First-principles data

Crystal, Theory, Remark, D_0 [eV]
gas-phase bond fission of ScCl₂(SH) yielding ScCl(SH) + Cl, PBE0-D3(BJ)//ωB97X-D3(BJ), not checked against measurements, 5.15
the gas-phase dissociation FeH(CO) → Fe(CO) + H, CCSD(T)//ωB97X-D3(BJ), not checked against measurements; a ground state's spin is unsure, 3.23
the gas-phase dissociation Al(CH2SiMe3)Cl2 → Al(CH2SiMe3)Cl + Cl, PBE0-D3(BJ)//ωB97X-D3(BJ), not checked against measurements, 4.98
the gas-phase dissociation HfCl(NH2)2 → HfCl(NH2) + NH2, ωB97M-V//ωB97X-D3(BJ), not checked against measurements; the spin-orbit correction may lower a closed shell slightly too much, 4.36